Computed values

Compound & Space group & Case & Functional & Remark & Isotropic part of the ²⁹Si hyperfine tensor [MHz] & ²⁹Si dipolar hyperfine coupling T (A∥ = a$_{iso}$ + 2T) [MHz] \\
\hline
alpha-quartz SiO2 & P3221 & Sn on Si's site next to a vacancy of O, charge +1, spin 1/2, about C1 symmetry, nucleus: Si with 4 O at 1.60 to 1.62 Å, 3.29 Å from the atom with the most spin & PBEsol on HSE06 geometries & this charge is never the stable one; the isotropic part lacks core polarization & -17.6 & -1.90 \\
beta-silicon nitride & - & Fe interstitial ($\mathrm{Fe_{i}}$), charge +2, spin 2, about Ci symmetry, nucleus: Si with 4 N at 1.72 to 1.78 Å, 3.47 Å from the atom with the most spin, mean of 2 alike, the 3rd highest in isotropic coupling's size of 3 such & PBEsol on HSE06 geometries & the isotropic part lacks core polarization & -0.21 & -0.33 \\
diamond cubic Si & Fd-3m & vanadium (V, which isn't a vacancy) on Si's site, charge 0, spin 1/2, about D2d symmetry, nucleus: Si with 4 Si at 2.36 Å, 5.94 Å from the atom with the most spin, mean of 4 alike & HSE06 & the ground state is unsure; sensitive to the k-mesh; the isotropic part lacks core polarization & 4.73 & 1.29 \\
4H-silicon carbide & P6$_3$mc & Cu at the Si position ($\mathrm{Cu_{Si}}$), 4H polytype, charge +1, spin 1, on the hexagonal site of Si, about C1 symmetry, nucleus: Si with 4 C at 1.86 to 1.89 Å, 1.86 Å from the atom with the most spin & r2SCAN on HSE06 geometries & rough, as it's sensitive to the k-mesh; the isotropic part lacks core polarization & 8.24 & -0.59 \\